First-principles data

| formula | system | functional | remark | Al 2p3/2 XPS peak position on a binding-energy scale zeroed at the adsorbate-free surface's vacuum level and calibrated with one measured line [eV] |
|---|---|---|---|---|
| bare α-Al₂O₃ (0001) substrate | surface Al atom (bonded to 5 O; 1.5 Å below the adsorbate-free surface's top heavy atom) beside reacted SiI4 (split into I3Si (on Al and O) and I (on Al)), 0.73 nm⁻² coverage | HSE06 ΔSCF on r2SCAN+rVV10 geometries | its lab check passed, but had no case like this; its calibration, in a metal, may not carry over; other products may be lower | 78.98 |